Crystal  Symmetry  Case  Method  Result
beta-Al2TiO5  Cmcm  (011) surface  DFT-r2SCAN  surface energy γ 0.98 J m⁻²
RhCu₇  Fm3̄m, No. 225  -  DFT-r2SCAN  shear modulus G 56 GPa; Young modulus 153 GPa
Fe₂Ni₅Al  I4/mmm, No. 139  -  DFT-r2SCAN  shear modulus G 90 GPa; Young modulus 233 GPa
Ni9O10  P-1  (2-21) surface  DFT-r2SCAN  surface energy γ 1.11 J m⁻²